Benchmark for NH3 phase I (P213)

Density: calculated: r2SCAN 0.9 g/cm³ | experiment: 0.81 g/cm³ (solid, 195 K)